DFT results

A surface Rh atom (bonded to 9 Rh, and to N of the adsorbate; 0.2 Å above the adsorbate-free surface's top heavy atom; one of 2 alike) beside the adsorbed product of the step Hf(NMe2)4 → Hf(NMe2)3* + NMe2* on clean (111) surface of rhodium (at a coverage of 1.01/nm²) was studied in r2SCAN ΔSCF on r2SCAN+rVV10 geometries (remark: its lab check passed, but had no case like this; the product may have lower forms), where its core-level Rh 3d5/2 binding energy (from the Fermi level, calibrated to one measured line) equals 307.04 eV, its core-level Rh 3d5/2 binding-energy shift (relative to the substrate's own line) equals -0.18 eV, its initial-state part of the Rh 3d5/2 shift (relative to the substrate's own line) equals -0.32 eV and its final-state (screening) part of the Rh 3d5/2 shift (relative to the substrate's own line) equals 0.14 eV.